rev-vdW-DF2 gives the band of the Si-O stretch of OH bonded to Si (mixed with the bend of OH bonded to Si; motion of the slab's own bonds; the lower in wavenumber of 2 such; one mode per cell) at the reacting site before the step Zr-O-H* + HfCl4 → Zr-O-HfCl3* + HCl (earlier: ZrCl4 binds at O-H and loses Cl as HCl, then H2O replaces the grafted group's Cl with OH, releasing HCl (three times)) on α-cristobalite SiO2(101) with 4.9 single silanols per nm² (1.6 nm² cell) (remark: such values missed their lab check in r2SCAN+rVV10) a wave number (harmonic) of 868 cm^-1.

DFT-r2SCAN gives the complex formed by Si-site P and the F interstitial (P$_{\mathrm{Si}}$–F$_{\mathrm{i}}$) in 4H-SiC (4H polytype, charge 0, Cs symmetry, local vibrational mode: the highest of 2 found about its light atoms, mostly of atoms other than the defect's P and F, in a phonon gap) (remark: its lab check passed, but had no case like this; further local modes may be missing) a wave number within the harmonic approximation of 699 cm^-1.

RPBE at r2SCAN's lattice predicts that interstitial H in CaF2 (space group Fm-3m) (charge +1, D2h symmetry, local vibrational mode: the highest of 3, an asymmetric F-H-F stretch) (remark: rough, as the stretch pulls hard on its neighbours) has a wave number within the harmonic approximation of 1717 cm^-1.

rev-vdW-DF2 predicts that the band of the rock of CH3 bonded to C (mixed with the twist of CH2 bonded to C and Zn; the highest in wavenumber of 4 such; one mode per cell) at the reacting site after the step ZnEt2 → ZnEt* + Et* on adsorbate-free Ru(0001) (cell area 1.0 nm²) (remark: such values missed their lab check in r2SCAN+rVV10; the product may have lower forms) has a wave number (harmonic) of 1200 cm^-1.

HSE06 at r2SCAN's lattice gives the complex formed by Sc-site Mg and the H interstitial (Mg$_{\mathrm{Sc}}$–H$_{\mathrm{i}}$) in cubic Sc$_2$O$_3$ (charge 0, C1 symmetry, local vibrational mode: the 2nd highest of 3, a bend or wag of H across its bond to O) a wave number within the harmonic approximation of 1235 cm^-1.

HSE06 at r2SCAN's lattice predicts that the complex formed by Al-site C and Al-site Y (CAl–YAl) in sapphire (Al$_2$O$_3$) (charge +2, C1 symmetry, local vibrational mode: the highest of 3) (remark: its lab check passed, but had no case like this) has a wave number within the harmonic approximation of 1476 cm^-1.

DFT-PBEsol predicts that the band of the Si-N stretch of NH bonded to two Si (mixed with the Si-N stretch of NH2 bonded to Si; one mode per cell) at the reacting site after the step N-H* + Hf(NMe2)4 → N-Hf(NMe2)3* + HNMe2 on NH$_2$/NH-terminated amorphous Si$_3$N$_4$ (4.3 NH$_2$/nm², 4.3 NH/nm²) (cell area 1.2 nm²) (remark: such values missed their lab check in r2SCAN+rVV10; one small patch, and a learned potential made the glass; the product may have lower forms) has a wave number (harmonic) of 857 cm^-1.

DFT-r2SCAN predicts that the complex formed by As-site C and B-site Si (CAs–SiB) in cubic BAs (space group F$\bar{4}$3m) (charge 0, C3v symmetry, local vibrational mode: the 5th highest of 9, in a phonon gap) (remark: its lab check passed, but had no case like this) has a wave number within the harmonic approximation of 582 cm^-1, a harmonic vibrational wavenumber after ¹²C → ¹³C isotopic substitution of the defect's C of 581 cm^-1 and a harmonic frequency with the defect's ²⁸Si replaced by ³⁰Si of 580 cm^-1.

RPBE gives the complex formed by Se-site N and W-site Re (NSe–ReW) in 2H-WSe$_2$ (2H polytype, at the measured lattice, charge 0, Cs symmetry, local vibrational mode: the 3rd highest of 4, mainly a stretch of Re-N) a wave number within the harmonic approximation of 538 cm^-1.

DFT-PBEsol predicts that the band of the antisymmetric C-H stretch of CH3 bonded to N (2 modes per cell) at the reacting site after the step SiMe3(NMe2) → SiMe3* + NMe2* on adsorbate-free Al(111) (cell area 1.1 nm²) (remark: such values missed their lab check in r2SCAN+rVV10; the product may have lower forms) has an intensity-weighted harmonic frequency ΣI_iω_i/ΣI_i of 2946 cm^-1.

RPBE at r2SCAN's lattice predicts that the complex formed by a Pt substitutional and the Li interstitial (Pt$_{\mathrm{Si}}$–Li$_{\mathrm{i}}$) in Si-I (charge -1, Cs symmetry, local vibrational mode: the only one, mainly a stretch of Si-Li) (remark: the ground state's spin is unsure) has a harmonic frequency calculated in the 64-atom host supercell with one k-point of 531 cm^-1.

PBEsol at r2SCAN's lattice predicts that the complex formed by O-site C and Zr-site La (CO–LaZr) in m-ZrO$_2$ (charge -1, at a 4-fold site of O, C1 symmetry, local vibrational mode: the only one, an asymmetric Zr-C-Zr stretch) (remark: its lab check passed, but had no case like this) has a wave number within the harmonic approximation of 849 cm^-1.

r2SCAN+rVV10 gives the band of the skeletal bend at N bonded to two C and two Ir (mixed with the skeletal bend at Ir bonded to 9 Ir and N; the 3rd highest in wavenumber of 3 such; one mode per cell) at the reacting site after the step Hf(NMe2)4 → Hf(NMe2)3* + NMe2* on adsorbate-free Ir(111) (cell area 1.0 nm²) (remark: such values missed their lab check in r2SCAN+rVV10; the product may have lower forms) a wave number (harmonic) of 329 cm^-1 and a harmonic frequency of the deuterated isotopologue (D replacing H) of 296 cm^-1.

DFT-r2SCAN gives the complex formed by a S substitutional and interstitial C (S$_{\mathrm{C}}$–C$_{\mathrm{i}}$) in C (space group Fd$\bar{3}$m) (charge +2, C1 symmetry, local vibrational mode: the 3rd highest of 3 found about its light atoms, mostly of atoms other than the defect's C) a wave number within the harmonic approximation of 1502 cm^-1 and a harmonic vibrational wavenumber after ¹²C → ¹³C isotopic substitution of the defect's C of 1498 cm^-1.

r2SCAN+rVV10 gives a gain peak (mostly the C-H stretch of CH3 bonded to N; the higher in wavenumber of 2 such) in the infrared difference spectrum (after less before, reacting groups only, field normal to the surface, 20 cm-1 line width) of the step SiMe3(NMe2) → SiMe3* + NMe2* on hexagonal-phase La$_2$O$_3$(0001), bare (cell area 1.2 nm²) (remark: such values missed their lab check in r2SCAN+rVV10; the product may have lower forms) a wave number (harmonic) of 2991 cm^-1.

HSE06-D3(BJ) gives the band of the antisymmetric C-H stretch of CH3 bonded to Si (4 modes per cell) at the reacting site after the step SiMe3(NMe2) → SiMe3* + NMe2* on bare MgO(100) (1.4 nm² cell) (remark: such values missed their lab check in r2SCAN+rVV10; the product may have lower forms) an intensity-weighted harmonic frequency ΣI_iω_i/ΣI_i of 3132 cm^-1.